compound; space group; system; theory; remark; result
AuCHf2; P6_3/mmc; (10-10) facet; DFT-r2SCAN; -; work function 3.91 eV
Al3B10Mg3O; R3m; spin-orbit: if heavy; DFT-r2SCAN; -; resistivity at 300 K of a square wire 8 nm wide in r2SCAN, with any correction for spin-orbit coupling 7.7 μΩ cm
BaCaN4; C2/m; -; DFT-r2SCAN; -; formation energy -0.63 eV per atom
Zn2AsN3; Cmc21; -; r²SCAN+rVV10; -; volume 11.4 Å³ per atom
BaOs3ReSi4; Cm; -; DFT-r2SCAN; -; "density 10.62 g/cm³; cohesive energy 6.24 eV/atom; states at Fermi level 0.435 per eV per atom"
Be5N6Si2; C2/c; -; DFT-r2SCAN; -; "shear modulus 179 GPa; Young's modulus 424 GPa"
Bi2ClO4Y; P4/mmm; -; r²SCAN+rVV10; -; formation energy -2.31 eV per atom
BRe2Ta; Cmcm; -; DFT-r2SCAN; -; formation energy -0.47 eV per atom
O9Rb2Si4; P-1; (001) facet; DFT-r2SCAN; -; ionization energy 5.74 eV
Hf2Te; Pnma; -; DFT-r2SCAN; -; "density 12.12 g/cm³; energy above competing phases 91 meV/atom; cohesive energy 5.49 eV/atom; states at Fermi level 0.54 per eV per atom"
CdI; R3m; (0001) surface; r²SCAN+rVV10; -; surface energy 0.10 J/m²
BaSn3S4; Pm; -; derived from AMSET without the carriers' screening of phonons (r²SCAN's bands fitted to HSE06's, with spin-orbit coupling), and from the phonons' Boltzmann equation (r²SCAN+rVV10); -; peak figure of merit with holes at 600 K for the lattice scaled from 300 K 0.37
Bi2Li3Te; P4/nmm; -; r²SCAN+rVV10; -; formation energy -0.63 eV per atom
Hg2MgSe4Zn; I-42m; -; DFT-r2SCAN; -; volume 26.9 Å³ per atom
monoclinic MoO2; -; -; DFT-r2SCAN; -; "width of the hyperbolic range of photon energy 0.00 eV; chroma C* 26; lightness L* 56; redness a* 22; yellowness b* 12; least plasma energy over polarisations 1.80 eV"
1T-PtS2; P-3m1; carriers: holes; PBEsol, with HSE06's band energies; not converged; "hole mobility from full matrix elements, along the best axis 41 cm²/(V s); hole mobility in the basal plane, where the crystal is tetragonal, trigonal or hexagonal 41 cm²/(V s)"
Al2BiSb; I-42d; -; r²SCAN+rVV10 with the gap of HSE06, with independent particles; -; "film's extinction coefficient k at 365 nm 1.73; film's refractive index n at 365 nm 4.40"
Cr2O10TiV2; P2_1/m; -; r²SCAN+U; the magnetic order is undecided; magnetic moment 0.00 μB per atom
AsIn10Li5; P4/mmm; -; r²SCAN+rVV10; -; volume 21.6 Å³ per atom
YbBe2P2; P-3m1; -; r²SCAN+rVV10; -; formation energy -0.91 eV per atom
AgGaHg2Te4; I-4; -; r²SCAN+rVV10; without scattering by electrons; "lattice thermal conductivity along a at 300 K by the Boltzmann equation in r2SCAN 0.63 W/(m K); lattice thermal conductivity along b at 300 K by the Boltzmann equation in r2SCAN 0.63 W/(m K); lattice thermal conductivity along c at 300 K by the Boltzmann equation in r2SCAN 0.55 W/(m K); mean lattice thermal conductivity with one isotope of each element at 300 K by the Boltzmann equation in r2SCAN 0.61 W/(m K); lattice thermal conductivity in its best direction at 300 K by the Boltzmann equation in r2SCAN 0.63 W/(m K)"
AlLiRuSi; F-43m; -; DFT-r2SCAN; -; volume 12.7 Å³ per atom
LaSe2Sr; P4/mmm; -; DFT-r2SCAN; -; bulk modulus 59 GPa
ZnBeS2; I-42d; carriers: both; PBEsol, with the gap widened to HSE06's; -; "electronic permittivity with the gap widened to HSE06's 5.1; static permittivity with the gap widened to HSE06's 7.8"